Simulation summary

1. amorphous Si₃N₄ bearing 4.3 NH₂ groups and 4.3 NH groups per square nanometer, surface N atom (bonded to 2 H and Si, and to Si of the adsorbate; 0.8 Å below the adsorbate-free surface's top heavy atom) beside intact adsorbed SiHCl3, coverage 0.86 per nm²: r2SCAN on r2SCAN+rVV10 geometries (remark: one small patch, and a learned potential made the glass; the surface is metastable, as it has a lower form) N Bader charge (ground state) -1.65 e, atoms-in-molecules (AIM) charge on N with the core vacancy present and its charge counted -1.51 e
2. isolated Mg⁰–Sc⁰ atom pair, lowest electronic state found: scalar-relativistic r2SCAN HOMO energy at 0.45 Å -4.23 eV, HOMO energy at 0.5 Å -5.11 eV, HOMO energy at 0.6 Å -4.71 eV, HOMO energy at 0.7 Å -4.30 eV, HOMO energy at 0.8 Å -3.36 eV, HOMO energy at 0.9 Å -3.38 eV
3. gas-phase reaction CoCl2(py) → CoCl2 + pyridine, py: pyridine: PBE0-D3(BJ) (remark: this method missed its lab check) BDE at 298 K 124.4 kJ/mol, reaction entropy ΔSr (298 K, 1 bar) 143 J/(mol K)
4. AlF₃* on Ru(0001): detailed balance with unit sticking on rev-vdW-DF2 (remark: this method missed its lab check on binding energies) log10(k_des/s⁻¹) at 200 °C 0.6, log10(k_des/s⁻¹) at 300 °C 3.3, log10(k_des/s⁻¹) at 400 °C 5.1
5. R3c-LiNbO₃, 180° wall on (112̄0), the Y wall, at +3% biaxial strain across the polar axis: r2SCAN+rVV10 (remark: not checked against measurements) wall energy 154.5 mJ/m², energy barrier for domain-wall motion by one step, per unit area 35.3 mJ/m², critical field for barrierless motion of the entire domain wall at 0 K 2.5 MV/cm, domain-to-domain polarization change, ΔP 155.9 μC/cm2, domain-wall expansion (wall-normal) -5 pm, largest Bloch-like polar displacement in the wall 0.04 Å
6. indium gallium zinc oxide in R3m, rhombohedral, W_{In} defect, ordered model, charge +3, no free-carrier scattering, 1e20 defects/cm³, averaged over directions: PBEsol (partly with r2SCAN force constants) + T-matrix and Boltzmann transport (remark: the same calculation in r2SCAN missed its lab check on dopants that give free carriers; the defect's scattering is probably a little low; the change in the bonds probably reaches beyond the atoms calculated; the real, disordered material conducts heat much less well) κL (300 K, defect IFC perturbation only) 15.4 W/mK
7. the gas-phase reaction TiI(NMe2)3 → TiI(NMe2)2 + NMe2: a collision-limit estimate on PBE0-D3(BJ) (remark: not checked against measurements) log10 of the upper limit to the high-pressure-limit rate constant (s⁻¹) at 200 °C -14.3, log10 of the upper limit to the high-pressure-limit rate constant (s⁻¹) at 300 °C -8.2, log10 of the upper limit to the high-pressure-limit rate constant (s⁻¹) at 400 °C -3.9
8. aluminum nitride, Ptᵢ defect: hybrid DFT (HSE06) (remark: a lower state may be missing; this method missed its lab check on levels) E_ZPL (electron capture, initial charge +1) 3.78 eV, relaxation energy E_rel (electron capture, initial charge +1) 1.06 eV, mean energy of the phonons coupled to electron capture by a center of charge +1 67 meV, classical nonradiative multiphonon (NMP) barrier for electron capture in charge state +1 1.73 eV, peak emission energy Eem for electron capture at charge +1 (if radiative) 2.71 eV, free-to-bound emission linewidth at 300 K (electron capture in charge state +1) 0.68 eV
9. clean (111) surface of copper, bis(ethylcyclopentadienyl)ruthenium adsorbed on a full inhibitor layer of hexanethiol (bound by HexSH → C6H13S* + ½ H2; 6.1 per nm²), 1.48 nm² cell: transition-state theory on optB88-vdW//r2SCAN+rVV10 (remark: not checked against measurements; with estimated vibrations) log10 of the molecular desorption rate constant in s⁻¹ at 150 °C 12.7
10. fluorosilicate glass (SiOF) with 7% F (modelled as Si36F8O68), reaction Si-F + H2O → Si-OH + HF of one molecule with one Si-F bond, at one 1.58 Å bond picked as typical, with the attacked Si bonded to F at 1.58, O at 1.60, O at 1.62 and O at 1.62 Å, and the leaving F to 1 Si: PBE0-D3(BJ) on r2SCAN+rVV10 geometries (remark: not checked against measurements; the glass is a bond-switching model) energy of the unreacted molecule adjacent to the bond vs. the isolated molecule and guest-free glass -0.38 eV
11. vanadium in Im3̄m, cubic, glide on (110) with slip vector 1/2[11̄1], under 3% tensile strain along the plane's normal, counting the work against that constant stress: LDA on r2SCAN geometries (remark: not checked against measurements) unstable stacking energy, atoms relaxed only perpendicular to the fault plane 683 mJ/m²
12. amorphous In-Zn-O with In:Zn = 1:1, In atom (bonded to 6 O; 2.98 Å from the defect) at an O vacancy holding two H (charge 0; as two H on metals; the missing O was bonded to 2 In and 1 Zn; nearest metals Zn at 1.9 Å, In at 2.0 Å, In at 2.1 Å, In at 3.1 Å and In at 3.4 Å): LAK on r2SCAN geometries (remark: such values missed their lab check, which had only other elements; a learned potential made the glass; includes a lasting rearrangement of the glass) ¹¹⁵In nuclear quadrupole coupling constant (C_Q) 102 MHz
13. gas-phase ligand-exchange reaction MoO₂Br₂ + SiCl₄ → MoO₂BrCl + SiBrCl₃: PW6B95-D3(BJ)//ωB97X-D3(BJ) (remark: not checked against measurements) enthalpic barrier at 298 K from infinitely separated reactants along the singlet reaction path 119.9 kJ/mol
14. Si₂₂C₂₂O₃₃H₆₆ supercell representing low-k OSG (SiCOH) with one terminal methyl per Si, reaction Si-O + NH3 → Si-NH2 + H-O of one molecule with one Si-O bond, lowest found in a search over such bonds: PBE0-D3(BJ) on r2SCAN+rVV10 geometries (remark: the same calculation in r2SCAN+rVV10 missed its lab check on reaction energies; the glass is a bond-switching model) product-state energy with the free molecule plus empty glass as the zero of energy (negative = more stable) -0.13 eV
15. the gas-phase reaction Ru(dmbd)(CO)2 + C6H5OH → RuH(OC6H5)(dmbd)(CO)2, second reactant: a molecular model of a phenolic hydroxyl; surface modeled: an oxidised carbon mask, or a resist; dmbd: 2,3-dimethylbutadiene: ωB97X-V net atomic charge of Ru in the product from Hirshfeld population analysis 0.34 e
16. single copper adatom on tantalum (110) subjected to 1.5% in-plane biaxial compression: RPBE (remark: the same calculation in r2SCAN+rVV10 missed its lab check on metal adatoms) E_ads (vs. isolated atom, negative = bound) -3.285 eV
17. non-crystalline In–Ga–Zn oxide with [In]:[Ga]:[Zn] = 1:1:2, O atom (bonded to 2 In and 2 Zn; 2.71 Å from the defect) at interstitial H (charge -1; as H on metal; nearest metals In at 1.8 Å, In at 2.0 Å, In at 2.9 Å, Zn at 3.0 Å and Zn at 3.0 Å): DFT (r2SCAN) (remark: such values missed their lab check; a learned potential made the glass; usually not the lowest form at this charge; includes a lasting rearrangement of the glass) ¹⁷O quadrupole coupling C_Q (eQV_zz/h) -2.97 MHz, electric-field-gradient (EFG) asymmetry η 0.48
18. surface reaction AlI* + H* = Al* + HI* on the Al/Sc-terminated (111) facet of Al₃Sc: harmonic transition-state theory on r2SCAN+rVV10//rev-vdW-DF2 (remark: the same calculation in rev-vdW-DF2 missed its lab check on barriers; only an estimate, as no saddle converged) log10(kf/s⁻¹) at 200 °C, per site at unit coverages -13.5, log10(kf/s⁻¹) at 300 °C, per site at unit coverages -8.9, log10(kf/s⁻¹) at 400 °C, per site at unit coverages -5.6, log10 of the reverse rate constant in s⁻¹ at 300 °C, per site at unit coverages 5.9
19. zinc telluride, Hᵢ-N_{Te} complex, charge 0, C3v symmetry: HSE06 at r2SCAN's lattice defect bond length d_H-N from a single-k-point calculation in the 64-site supercell 1.022 Å
20. Si–O scission (cluster: Si(OSiH₃)₂(CH₃)-OSiH₃, model for: low-k OSG, etchant: aq. HF₂⁻), 3 further explicit waters, etchant at 1 mol/L, associative path: PBE0-D3(BJ)/SMD//B3LYP-D4 (remark: this method missed its lab check) relative Gibbs energy of the pre-reactive complex (25 °C, separated reactants as zero) 31.7 kJ/mol, G(TS1) − G(separated reactants) for Si–F formation at 25 °C 72.1 kJ/mol, ΔGIM relative to the sum of the isolated reactants (adduct intermediate, T = 25 °C) 62.2 kJ/mol, free energy of the second transition state (Si–O bond breaking and hydrogen transfer) with respect to the isolated reactants at 25 °C 71.2 kJ/mol, ΔGPC relative to isolated reactants (T = 25 °C) 38.7 kJ/mol
21. elementary step C₂H₅* → CH₃* + CH₂* on CoSi(100) with mixed Co/Si termination: harmonic transition-state theory on r2SCAN+rVV10//rev-vdW-DF2 (remark: the same calculation in rev-vdW-DF2 missed its lab check on barriers; the slab's lower magnetic state isn't used) base-10 logarithm of the forward reaction rate constant in s⁻¹ at 200 °C -1.8, base-10 logarithm of the forward reaction rate constant in s⁻¹ at 300 °C 0.8, base-10 logarithm of the forward reaction rate constant in s⁻¹ at 400 °C 2.6, log10 of the reverse rate constant in s⁻¹ at 300 °C, per site at unit coverages 2.1
22. gas-phase dissociative electron attachment e⁻ + GeH3Me → GeH3⁻ + CH3: ωB97M-V//ωB97X-D3(BJ) (remark: not checked against measurements) thermodynamic energy threshold E_thr at 0 K 1.68 eV
23. a-SiO₂ (4.1 Si-CH₃/nm²), C atom (in C4F5; bonded to 2 F and 2 C) of reacted hexafluorobutadiene (split into C5H3F5 (with CH3 from the slab, with no bond to the surface) and F (on Si)), coverage 0.69 per nm²: r2SCAN ΔSCF on r2SCAN+rVV10 geometries (remark: not checked against measurements; one small patch, and a learned potential made the glass; other products may be lower) ΔBE(C 1s) vs. C bonded to 2 F and C in C₄F₆(g) -0.56 eV, C 1s chemical shift in the initial-state approximation, referenced to carbon bonded to 2 F and one C in the free C₄F₆ molecule -0.21 eV, C 1s BE shift due to final-state effects (ref. C bound to 2 F and C in C₄F₆ vapour) -0.35 eV
24. Mo(HF)NF₂* dissociation to MoNF₂* + HF* on β-Mo₂N(001) (Mo/N termination): harmonic transition-state theory on r2SCAN+rVV10//rev-vdW-DF2 (remark: the same calculation in rev-vdW-DF2 missed its lab check on barriers) base-10 logarithm of the forward reaction rate constant in s⁻¹ at 200 °C 8.6, base-10 logarithm of the forward reaction rate constant in s⁻¹ at 300 °C 9.4, base-10 logarithm of the forward reaction rate constant in s⁻¹ at 400 °C 10.0